DFT-HSE06 gives the complex formed by lanthanum substituting for hafnium and niobium substituting for hafnium in monoclinic HfO2 (P21/c, no. 14) (charge +1, spin 1/2, about C1 symmetry, nucleus: Hf with 7 O at 2.00 to 2.42 Å, 2.2 Å from the atom with the most spin) (remark: the isotropic part lacks core polarization) a ¹⁷⁷Hf Fermi contact hyperfine interaction of -24.9 MHz and a dipolar ¹⁷⁷Hf hyperfine coupling constant T (A∥ = a_iso + 2T) of -1.02 MHz.